DFT results

At the r²SCAN level, the (110) face of tetragonal Ag$_4$SnSb (P4/mmm, No. 123) (10.5 Å slab) shows a work function φ of 4.4 eV.